Simulation summary

We ran SevenNet-l3i5 (machine-learned potential) on a CoNiSi$_{2}$(010) slab in Pmc2$_{1}$ (17.2-Å-thick slab) and found that its specific surface energy is 2.66 J m-2.

When the (010) surface of MnP-type PdGe in Pnma (5.4 Å film) is calculated with PET-OMat-S (machine-learned potential), the specific surface energy is 0.95 J m-2.

We ran DFT (PBEsol) on a zircon-type lutetium phosphate(110) slab in I4$_{1}$/amd (4.8-Å-thick slab) and found that its specific surface energy is 0.99 J m-2.

When an orthorhombic nickel germanide(010) slab (3.5-Å-thick slab) is calculated with revPBE (remark: doubtful: it includes the strain energy of another functional's geometry), the specific surface energy is 1.04 J m-2.

We ran DFT (PBE) on a 2H-AuAlO$_{2}$(10$\bar{1}$0) slab in P6$_{3}$/mmc (10.2-Å-thick slab) and found that its specific surface energy is 0.83 J m-2.

When a theta-alumina(110) slab (11.4-Å-thick slab) is calculated with DFT (PBE), the specific surface energy is 1.86 J m-2. In experiments on Al2O3 (phase not stated), the mean surface energy is 0.905 J/m² (polycrystal).

When the (100) surface of Pd2InAs in Pmn21 (3.5 Å film) is calculated with DFT-LDA, the specific surface energy is 1.09 J m-2.

We ran DFT (PBEsol) on the (0001) surface of Li3Ga2 in R-3m (18.4 Å film) and found that its specific surface energy is 1.94 J m-2.

When an ordered Sc$_{0.8}$In$_{0.2}$N(110) slab in I4/mmm (6.8-Å-thick slab) is calculated with revPBE (remark: doubtful: it includes the strain energy of another functional's geometry), the specific surface energy is 0.97 J m-2.

When a TiNiSi$_{2}$(100) slab in Pmn2$_{1}$ (3.8-Å-thick slab) is calculated with SevenNet-l3i5 (machine-learned potential), the specific surface energy is 1.34 J m-2.

We ran SevenNet-0 (machine-learned potential) on an Ag$_{2}$NiSn(100) slab in P4/nmm (8.4-Å-thick slab) and found that its specific surface energy is 0.90 J m-2.

We ran DFT (PBEsol) on a NiAg(11$\bar{2}$0) slab in P$\bar{6}$m2 (8.1-Å-thick slab) and found that its specific surface energy is 1.33 J m-2.

We ran DFT (PBE) on a Ga$_{2}$Al$_{2}$P$_{3}$As(010) slab in Cm (9.8-Å-thick slab) and found that its specific surface energy is 0.77 J m-2.

When the (100) surface of NiCu5 in C2/m (11.4 Å film) is calculated with DFT-LDA (remark: doubtful: it includes the strain energy of another functional's geometry), the specific surface energy is 2.11 J m-2.

We ran vdW-DF on the (001) surface of scheelite-type YAsO4 in I41/a (8.4 Å film) (remark: doubtful: it includes the strain energy of another functional's geometry) and found that its specific surface energy is 0.86 J m-2.

When the (110) surface of double perovskite Cs2AgInF6 in Fm-3m (9.6 Å film) is calculated with DFT (PBEsol), the specific surface energy is 0.30 J m-2.